compound; case; theory; remark; Ea,fwd [eV]; back-reaction barrier, Eb,rev [eV]
Si-centred dangling bond with mixed Si₂O back-bonding near SiO2 on Si-strained Si0.75Ge0.25(001); 0.7 Å into the Si0.75Ge0.25 from interface 2, total charge 0, reaction: Si-F → bare Si + F in a nearby bond; HSE06; "one path at one site in one model; a lower spin state wasn't relaxed; not checked against measurements"; 2.92; 0.82